First-principles data

We ran transition-state theory on optB88-vdW//r²SCAN+rVV10 on the reaction RuO4 → RuO3* + O* at a full inhibitor layer of CF3COOH (bound by CF3COOH → C2O2F3* + ½ H2; 5.6 per nm²) on bare (100) face of TiN (1.78 nm² periodic slab, gas held at 10 Pa) (remark: not checked against measurements; from a constrained structure, not a true saddle; its electronic state is in doubt; other bonds change too; the inhibitors move aside, over an unknown barrier; the product can fall back, so it assumes a further step that takes 1 s; the top is only an upper limit; the top may be a constrained point on the way into the layer; with estimated vibrations) and found that its log10(net TOF / s⁻¹) at 250 °C, without competing reactions is -18.7.
We ran rev-vdW-DF2//r²SCAN+rVV10 on the reaction Co(CO)2* + H2 → Co(CO)(H2)* + CO (with the co-reactant's H-H bond parted) on methylated amorphous SiO2 (a model of SiOCH), with 2.8 Si-CH3 and 1.4 OH per nm², carrying the product of O-H* + CoCp(CO)2 → O-Co(CO)2* + CpH (surface cell area 1.45 nm²) (remark: not checked against measurements; a structure isn't fully relaxed; one patch of a glass that a learned potential made; the slab may have a lower form) and found that its ΔE_rxn (separated reactants → separated products) is 1.27 eV.
We ran transition-state theory on r²SCAN+rVV10 on H2O adsorbed on a full inhibitor layer of octylphosphonic acid (bound by OctPO3H2 + OH* → PC8H17O3* + H* + H2O; 5.0 per nm²) on OH-terminated amorphous HfO2 (6.7 OH nm⁻²) (1.19 nm² periodic slab, gas held at 10 Pa) (remark: this method missed its lab check on layers' densities and losses; one patch of a glass that a learned potential made) and found that its common logarithm of the fraction of sites occupied by the intact molecule at equilibrium at 250 °C, disregarding reactions is -9.8.
When the reaction MoCl5 → MoCl4* + Cl* at a full inhibitor layer of phenol (bound by phenol → C6H5O* + ½ H2; 2.7 per nm²), less one molecule per cell, on clean (110) facet of W (1.48 nm² periodic slab, gas held at 10 Pa) is calculated with transition-state theory on r²SCAN+rVV10 (remark: not checked against measurements; with estimated vibrations), the log10(net TOF / s⁻¹) at 250 °C, without competing reactions is 4.1, the log10(net TOF / s⁻¹) at 400 °C, without competing reactions is 4.1 and the log10(net TOF / s⁻¹) at 550 °C, without competing reactions is 4.0.
When the reaction F* + Hf(NEtMe)4 → NEtMe* + HfF(NEtMe)3 (Hf(NEtMe)4 = tetrakis(ethylmethylamido)hafnium) on non-crystalline Al2O3 with an areal fluorine density of 7.2 atoms nm⁻² (2.22 nm² periodic slab, gas held at 10 Pa) is calculated with transition-state theory on optB88-vdW//r²SCAN+rVV10 (remark: r2SCAN+rVV10 missed its lab check on sticking probabilities; a lower path may exist; includes a rearrangement of the surface; one patch of a glass that a learned potential made; the saddle may be that of another motion; the slab has a lower form; with estimated vibrations), the log10(net TOF / s⁻¹) at 150 °C, without competing reactions is -18.5, the log10(net TOF / s⁻¹) at 250 °C, without competing reactions is -12.6, the log10(net TOF / s⁻¹) at 350 °C, without competing reactions is -8.5 and the log10(net TOF / s⁻¹) at 450 °C, without competing reactions is -5.9.
We ran transition-state theory on HSE06-D3(BJ)//r²SCAN+rVV10 on the reaction [C4H9S]* + Ru(EtCp)2 → EtCp* + [C4H9S]Ru(EtCp) (Ru(EtCp)2 = bis(ethylcyclopentadienyl)ruthenium) at a full inhibitor layer of butanethiol (bound by BuSH + NH2* → C4H9S* + NH3; 3.4 per nm²) on (NH2 + H)/Si(100)-(2×1) (1 NH2 and 1 H per dimer, all NH2 on the same side of the row) (1.18 nm² periodic slab, gas held at 10 Pa) (remark: not checked against measurements; from a constrained structure, not a true saddle; the final products' energy is unknown; with estimated vibrations) and found that its log10(net TOF / s⁻¹) at 150 °C, without competing reactions is -58.7, its log10(net TOF / s⁻¹) at 250 °C, without competing reactions is -48.1 and its log10(net TOF / s⁻¹) at 350 °C, without competing reactions is -40.9.
We ran r²SCAN+rVV10 on the reaction Ru(EtCp)2 → C14H17Ru* + H* (by C-H scission; Ru(EtCp)2 = bis(ethylcyclopentadienyl)ruthenium) at a full inhibitor layer of aniline (bound by aniline → C6H6N* + ½ H2; 4.3 per nm²) on bare NiAl(110) (0.92 nm² cell) (remark: not checked against measurements; from a constrained structure, not a true saddle) and found that its transition-state energy referenced to the reactants at infinite separation is 3.17 eV, its activation barrier relative to the adsorbed state is 3.93 eV and its ΔETS, inhibited minus uninhibited surface, each at its best site is 3.33 eV.
We ran rev-vdW-DF2//r²SCAN+rVV10 on the reaction Co(iPr-amd)2 → Co(iPr-amd)* + iPr-amd* (Co(iPr-amd)2 = bis(N,N'-diisopropylacetamidinato)cobalt) on bare Ru(0001) (1.57 nm² cell) (remark: not checked against measurements) and found that its energy change from isolated reactants to adsorbed products, surface annealed is -4.11 eV.
When tris(acetylacetonato)rhodium adsorbed on amorphous Si3N4 with 4.3 NH2 and 4.3 NH per nm² (2.33 nm² cell) is calculated with optB88-vdW//r²SCAN+rVV10 (remark: not checked against measurements; one patch of a glass that a learned potential made; the slab has a lower form), the molecular ΔE_ads (negative for binding) is -1.24 eV.
We ran r²SCAN+rVV10 on the reaction Ge-H* + SiH3Cl → Ge-SiH3* + HCl on Si0.5Ge0.5(100)-(2×1) with the dangling bond of each dimer atom saturated by one H (surface cell area 1.22 nm²) (remark: one random arrangement of the alloy) and found that its dTS(H–Cl) of the bond formed in the reaction is 2.02 angstrom, its dTS(Si–Ge) of the bond formed in the reaction is 2.73 angstrom, its Ge–H separation at the saddle point for the bond that breaks is 1.80 angstrom, its Si–Cl separation at the saddle point for the bond that breaks is 3.11 angstrom and its lower limit of the transition-state imaginary frequency is 306 cm⁻¹.
When the reaction Ru(EtCp)2 → C14H17Ru* + H* (by C-H scission; Ru(EtCp)2 = bis(ethylcyclopentadienyl)ruthenium) at a full inhibitor layer of (dimethylamino)trimethylsilane (bound by SiMe3(NMe2) → SiC5H14N* + ½ H2; 2.0 per nm²) on clean (100) facet of Cu (1.01 nm² periodic slab, gas held at 10 Pa) is calculated with transition-state theory on optB88-vdW//r²SCAN+rVV10 (remark: not checked against measurements; assumes that the H is carried off; crowded by its periodic images; with estimated vibrations), the log10(net TOF / s⁻¹) at 150 °C, without competing reactions is -14.3, the log10(net TOF / s⁻¹) at 250 °C, without competing reactions is -11.7 and the log10(net TOF / s⁻¹) at 350 °C, without competing reactions is -9.9.
We ran r²SCAN+rVV10 on the reaction O-H* + MoCl5 → O-MoCl4* + HCl at a full inhibitor layer of trimethoxy(propyl)silane (bound by Si(nPr)(OMe)3 + H* → SiC5H13O2* + CH4O; 2.0 per nm²), less one molecule per cell, on native oxide of tungsten, modeled as amorphous WO3 with 4.1 OH per nm² (surface cell area 1.46 nm²) (remark: not checked against measurements; from a constrained structure, not a true saddle; one patch of a glass that a learned potential made) and found that its transition-state energy referenced to the reactants at infinite separation is 0.05 eV, its activation barrier relative to the adsorbed state is 0.99 eV and its ΔETS, inhibited minus uninhibited surface, each at its best site is 0.25 eV.
When MoCl5 adsorbed on a full inhibitor layer of 3-hexyne (bound by hexyne → C6H9* + ½ H2; 3.2 per nm²) on bare cubic TaN(100), distorted (1.54 nm² cell) is calculated with transition-state theory on rev-vdW-DF2//r²SCAN+rVV10 (remark: not checked against measurements; each molecule is taken to wait as the bound ion; its electronic state is in doubt; the adsorbed precursor is ionized, so this holds only at about one per cell; the ideal slab's distortion is peculiar to this cell; with estimated vibrations), the activation energy for molecular desorption from the Arrhenius equation at 400 °C is 1.26 eV, the log10 of the rate coefficient for molecular desorption in s⁻¹ at 250 °C is 4.6, the log10 of the rate coefficient for molecular desorption in s⁻¹ at 400 °C is 7.4 and the log10 of the rate coefficient for molecular desorption in s⁻¹ at 550 °C is 9.1.
When the reaction [C2H3O2]* + MoO2Cl2 → Cl* + [C2H3O2]MoO2Cl* at a full inhibitor layer of acetic acid (bound by AcOH + OH* → C2H3O2* + H2O; 4.1 per nm²) on amorphous MoO3 with 4.1 OH per nm² (a model of molybdenum's native oxide) (1.46 nm² cell) is calculated with HSE06-D3(BJ)//r²SCAN+rVV10 (remark: not checked against measurements; one patch of a glass that a learned potential made; the reference layer relaxed to a lower form), the reaction energy from the separated reactants to the adsorbed products is -0.81 eV.
When MoO2Br2 adsorbed on amorphous-like RuO2 layer on Ru(0001) with 3.8 surface OH per nm² (modelling Ru's native oxide) (surface cell area 1.57 nm²) is calculated with rev-vdW-DF2//r²SCAN+rVV10 (remark: not checked against measurements; includes a change of the surface's moments; its electronic state is in doubt; one patch of a glass that a learned potential made; the adsorbed molecule has a nearly broken bond), the molecular ΔE_ads (negative for binding) is -1.68 eV.